| Compound | Case | Theory | Remark | Result |
|---|---|---|---|---|
| amorphous Si3N4 with 4.3 NH2 and 4.3 NH per nm² | etch step (*N)3Si(NH2) + HF(g) → (*N)2SiF(NH2) + *NH (HF breaking the Si-N back bond), at the Si that starts bonded to N at 1.72, N at 1.75, N at 1.77 and N at 1.77 Å, whose 1.77 Å bond breaks, 1.16 nm² cell | HSE06-D3(BJ)//r2SCAN+rVV10 with a ωB97M-V cluster correction | not checked against measurements; one patch of a glass that a learned potential made; one site of one small amorphous model; the surface is metastable, as it has a lower form | reactant adsorption energy (negative if bound) -0.87 eV |
| monoclinic ZrO$_2$ | complex formed by interstitial hydrogen and interstitial fluorine (H$_\text{i}$–F$_\text{i}$), charge +1, spin 1/2, about C1 symmetry, nucleus: Zr with 7 O at 2.05 to 2.28 Å, 4.29 Å from the atom with the most spin | PBEsol on HSE06 geometries | - | ⁹¹Zr quadrupole coupling constant C$_Q$ -27.2 MHz; ∫(ρ↑ − ρ↓) dV over the atom's Voronoi cell 0.007 electrons |
| the reaction Al(N(CH3)2)* + H* → Al* + HN(CH3)2* on Al/Ni-terminated NiAl(110) | - | optB88-vdW//rev-vdW-DF2 | the same calculation in rev-vdW-DF2 missed its lab check; the saddle is only one stage's, and another may be higher; DFT didn't follow the whole path | reaction barrier referenced to the separately adsorbed reactants 1.33 eV |
| SiH(GeH$_3$)(OH)-GeH$_3$ dissolved in water | initial state, bond at the dash not yet attacked | B3LYP-D4/C-PCM | - | r(Si–Ge_leaving) 2.397 Å |
| the reaction SiCl* → Cl* + Si* on Si-terminated HfSi(210) (axes b < c < a) | - | RPBE//rev-vdW-DF2 | - | activation energy from the adsorbed reactant 0.18 eV |
| m-HfO$_2$ | arsenic substituting for hafnium (AsHf), charge -2, spin 1/2, about C1 symmetry, nucleus: O with 2 Hf at 1.96 to 1.97 Å, 2.6 Å from the atom with the most spin | HSE06 hybrid DFT | this charge is never the stable one | site-projected net spin of p character (PAW sphere) 0.024 electrons |
| reaction HiPr-amd* → iPr-amd* + H* on Ni/Si-terminated NiSi(111) | HiPr-amd: N,N'-diisopropylacetamidine, iPr-amd: N,N'-diisopropylacetamidinate | harmonic transition-state theory on rev-vdW-DF2 | this method missed its lab check on barriers | 200 °C forward rate constant, log10(k/s⁻¹) 8.5; 300 °C forward rate constant, log10(k/s⁻¹) 9.3; 400 °C forward rate constant, log10(k/s⁻¹) 9.9; log10 k$_b$ (s⁻¹ per site, unit coverages) at 300 °C 4.6; log10 of the reaction probability per gas-surface collision at 300 °C 0.0 |
| Si(100)-(2×1), with one H on each dimer atom versus methylated amorphous SiO2 (a model of SiOCH), with 2.8 Si-CH3 and 1.4 OH per nm² | initial uptake of SiH2I2 with no inhibitor, 10 Pa precursor partial pressure | transition-state theory on optB88-vdW//r2SCAN+rVV10 (no better than guessing on published processes) | r2SCAN+rVV10 missed its lab check on sticking probabilities; first steps on ideal surfaces, not a film's selectivity; one patch of a glass that a learned potential made; the limits are for a further step that takes 1 s or no time; the slab may have a lower form; this approach missed its lab check on selectivity; uptake on H-terminated Si is rough | lower bound on log10 of the ratio of the uptake rate on H-terminated Si to that on SiOCH at 250 °C -6.4; lower bound on log10 of the ratio of the uptake rate on H-terminated Si to that on SiOCH at 400 °C -4.6; lower bound on log10 of the ratio of the uptake rate on H-terminated Si to that on SiOCH at 550 °C -3.4; upper limit at 250 °C of log10(uptake rate on H-terminated Si / uptake rate on SiOCH) -4.4; upper limit at 400 °C of log10(uptake rate on H-terminated Si / uptake rate on SiOCH) -3.0; upper limit at 550 °C of log10(uptake rate on H-terminated Si / uptake rate on SiOCH) -2.1 |
| amorphous InGaO_x (In/Ga = 1/2) | O atom (neighbours Ga at 1.98 Å (which has 5 O), Ga at 2.03 Å (4 O), In at 2.23 Å (7 O), In at 2.27 Å (5 O); 2.59 Å from the defect) at an O vacancy (charge +1; the missing O was bonded to 3 Ga; nearest metals Ga at 1.8 Å, Ga at 2.0 Å, Ga at 2.2 Å, In at 3.3 Å and Ga at 3.4 Å) | r2SCAN meta-GGA | a learned potential made the glass; this form is never the stable one in HSE06 | N$_s$↑ − N$_s$↓ in the atom's PAW sphere 0.007 electrons; spin-up minus spin-down p occupancy of the atom's PAW sphere 0.071 electrons |
| pristine TiN(100) | reaction MoF6 → MoF5* + F* at a full inhibitor layer of butylphosphonic acid (bound by BuPO3H2 → PC4H10O3* + ½ H2; 5.6 per nm²), supercell area 1.78 nm², p$_{gas}$ = 10 Pa | transition-state theory on r2SCAN+rVV10 | not checked against measurements; from a constrained structure, not a true saddle; its electronic state is in doubt; the adsorbed precursor is ionized, so this holds only at about one per cell; with estimated vibrations | log10 A (s⁻¹), reaction from the adsorbed state, 400 °C 10.8; base-10 logarithm of the unimolecular rate constant from the adsorbed state in s⁻¹ at 400 °C -34.8 |
| gas-phase reaction MoF6 + H2 → MoHF5 + HF | - | PBE0-D3(BJ) | not checked against measurements | single-step enthalpy barrier at 298 K from separated reactants 157.9 kJ/mol; entropy of activation at 298 K and 1 bar (elementary step, from separated reactants) -103 J/(mol K) |
| amorphous In-Ga-Zn oxide (In:Ga:Zn = 3:1:1) | O atom (bonded to 3 In and 1 Zn at 2.01 to 2.47 Å), defect-free, quenched sample 3 | LAK on r2SCAN geometries | such values missed their lab check; a learned potential made the glass | electric quadrupole coupling constant C_Q of the O-17 nucleus -1.84 MHz |